| formula | case | method | remark | scandium 2p core-electron binding energy minus its value at the same site in the defect-free lattice [eV] | Sc 2p BE shift referenced to the mean over Sc sites in the pristine host [eV] | initial-state contribution to the Sc 2p core-level shift relative to the same site in the perfect crystal [eV] | ΔE$_B$(Sc 2p) due to final-state effects (vs. the same site in the pristine host) [eV] |
|---|---|---|---|---|---|---|---|
| bixbyite scandium sesquioxide | Al on the Sc site next to a H interstitial, charge +1, on the Sc site with 6 O at 2.12 Å, atom: Sc with 6 O at 2.06 to 2.24 Å and 1 H at 2.18 Å, 2.2 Å from the defect | r²SCAN ΔSCF | such values missed their lab check, which had only other elements | 0.25 | 0.23 | 0.28 | -0.03 |